Computed values

SrHg2InBi (C2/m, monoclinic), (010)-plane biaxial strain: +1% by DFT-HSE06 -> computed band gap 0.00 eV
Hf3Pd2Sn3 (P-62m, hexagonal) by DFT-PBEsol -> density of states within about 0.2 eV of the Fermi level 0.513 states/eV per atom
chalcopyrite-type zinc germanium phosphide, (110)-plane biaxial strain: -1% by GAM -> computed smallest direct gap 1.800 eV; vs experiment: unstrained ZnGeP2 (I-42d): smallest direct gap = 2.34 eV (300 K, reflectance spectra)
CuZnInSe3 (Cm), on the lattice of CuZnGaSe3 by DFT-HSE06 -> computed band gap 0.65 eV
Zr6O3N (R-3, rhombohedral) by DFT-PBEsol -> density of states within about 0.4 eV of the Fermi level 0.412 states/eV per atom, energy relative to the R3 order 3.489 meV/atom
FeCu7 (Fm-3m, cubic), with the lattice vectors of FeIr7 by DFT-PBEsol -> magnetic moment 0.38 μB per atom
Ir2CoPdSi2 (P3m1, trigonal), (0001)-plane biaxial strain: -1% by HSEsol -> density of states within about 0.4 eV of the Fermi level 0.284 states/eV per atom, spin polarisation near the Fermi level -10.13 %, largest spin moment on one atom 2.143 μB
Li2CdTe2 (P21/m, monoclinic) by DFT-HSE06 -> computed smallest direct gap 1.354 eV
C7H6N4S (P-1, triclinic), at a pressure of 0.5 GPa by HSE06+D3(BJ) -> computed smallest direct gap 2.913 eV
GdCo2Ge2 (I4/mmm, tetragonal) by TM -> magnetic moment 0.00 μB per atom
ordered Ga0.125Al0.875P0.25As0.75 (Pm, monoclinic) by GW (G0W0@r2SCAN) -> computed smallest direct gap 2.218 eV
AlInTe3 (R3m, rhombohedral) by TASK -> computed smallest direct gap 2.089 eV
CaCrRh2 (P4/mmm, tetragonal) by OFR2 -> magnetic moment 0.56 μB per atom
SnPt2SeS2 (C2/m, monoclinic) by DFT-PBEsol -> lattice constant a 13.25 Å, lattice constant b 7.117 Å, lattice constant c 5.088 Å, density 9.042 g/cm³, mean distance to the nearest neighbour 2.452 Å, β of the conventional cell 93.28 °
Nb4GaC2 (R-3m, rhombohedral) by DFT-r2SCAN -> lattice constant a 3.139 Å, lattice constant c 35.35 Å, density 7.687 g/cm³, mean distance to the nearest neighbour 2.279 Å, shortest distance from Ga to its first shell of neighbours 2.841 Å, longest distance from Ga to its first shell of neighbours 3.139 Å
AgNCO (Pm) by PBEsol+D3(BJ) -> energy relative to the Cmcm order 28.70 meV/atom
H4ZnO2F2 (C2/m, monoclinic) by vdW-DF -> volume 9.0 Å³ per atom
Pt4AgZn3 (I4/mmm, tetragonal), with the lattice vectors of Pt4CuZn3 by DFT-r2SCAN -> density of states within about 0.2 eV of the Fermi level 0.238 states/eV per atom
hexagonal Ge2Bi2Te5 (P-3m1), -0.8% biaxial strain in the (0001) plane by r2SCAN+rVV10 -> electron effective mass 0.11 electron masses
Gd3S2F4 (I4/mmm, tetragonal), under uniaxial strain of +1.5% in the [001] direction by DFT-HSE06 -> density of states within about 0.2 eV of the Fermi level 0.153 states/eV per atom, spin polarisation near the Fermi level 51.94 %, largest spin moment on one atom 7.032 μB, energy relative to the unstrained cell 1.434 meV/atom, uniaxial stress, positive in tension 1.697 GPa
ordered TlAlSe0.5S1.5 (C2/m, monoclinic) by PET-OMAD-S (machine-learned potential) (remark: without LO-TO splitting) -> highest zone-center phonon 501 cm⁻¹
Hf2CN (P4/nmm) by DFT-r2SCAN -> density of states within about 0.4 eV of the Fermi level 0.171 states/eV per atom, energy relative to the Pmm2 order 11.92 meV/atom
CaCoIn (Pnma, orthorhombic) by DFT-PBEsol -> density of states within about 0.4 eV of the Fermi level 1.006 states/eV per atom
CaAuGa6 (P4/mmm, tetragonal) by DFT-PBEsol -> formation energy -0.34 eV per atom